Q: What does PET-MAD (a learned potential) give for a 2-fold supercell of the (10$\bar{1}$1) grain boundary in ruthenium with oxygen replacing the host atom at the more open site?
A: The grain boundary segregation energy per defect is 0.845 eV and the excess volume is 0.608 Å.

Task: estimate the PET-MAD (a learned potential) result for the Cu Σ19(116) GB with one C atom in interstitial position 3 and another replacing Cu at the open site.
Answer: grain boundary segregation energy per defect 0.246 eV, GB energy 0.986 J/m^2 and excess volume 0.579 Å